PBEsol run on monoclinic HfMo4N5 in C2/m finished: average Mo-site bond length (6 nearest neighbors) = 2.189 Å
revPBE+D3(BJ) run on rhombohedral Sr2BN2Br in R-3m, -3% biaxial strain in the (0001) plane finished: electron effective mass = 0.39 m0